{"formula": "Mg8Ni3Mn2O13", "sg": "P1", "case": "elements: Mg and Ni", "xc": "r²SCAN+U", "minimum Mg/Ni site-exchange energy [eV]": -0.06}